r2SCAN meta-GGA gives the B–C complex (B_{Si}–C_{Si}) in beta-silicon nitride (charge state +1, Cs symmetry) (remark: further local modes may be missing) a mean distance from C to 3 N neighbours (for the defect's C) of 1.394 Å, a mean distance from B to 4 N neighbours (for the defect's B) of 1.582 Å and a net spin moment of 2 μB.

ωB97M-V/C-PCM//B3LYP-D4 with no outer waters and a literature proton hydration energy gives the ionization of [MoO2(H2O)4]²⁺ in water to H⁺ and the conjugate base [MoO2(OH)(H2O)3]⁺ (remark: the same calculation in ωB97M-V/SMD missed its lab check) a pKa at 25 °C of -20.3.

r2SCAN+rVV10//rev-vdW-DF2 gives the reaction MoO(H2O)(NH2)* → MoO(NH2)* + H2O* on Mo/N-terminated β-Mo2N(001) (remark: this method puts whole depositions too far uphill) a reaction energy (each species adsorbed separately) of -0.04 eV.

r2SCAN + Boltzmann transport with a constant mean free path gives Sr3Hg2 [P4/mbm] (r2SCAN structure) (remark: not checked against measurements; a lower, magnetic state may exist) a transverse orbital magnetoresistance Δρ/ρ (averaged over three axes, with field times mean free path at 100 T nm) of 3.5 %, a transverse orbital magnetoresistance Δρ/ρ (averaged over three axes, with field times mean free path at 1000 T nm) of 50 %, a longitudinal orbital magnetoresistance Δρ/ρ (averaged over three axes, with field times mean free path at 100 T nm) of 1.4 % and a longitudinal orbital magnetoresistance Δρ/ρ (averaged over three axes, with field times mean free path at 1000 T nm) of 16 %.